Computed values

Task: estimate the PBE0@PBE result for Ba₂O₉SnZr₃ (P4/mmm) (at the lattice parameters of Pb₂SnZr₃O₉).
Answer: theoretical direct gap Eg,dir 5.045 eV

Task: estimate the HSE06@PBE result for ordered Mg₀.₇₅Cd₀.₂₅F₂ (Cmmm) (-1.5% equibiaxial strain in (100)).
Answer: theoretical direct gap Eg,dir 7.506 eV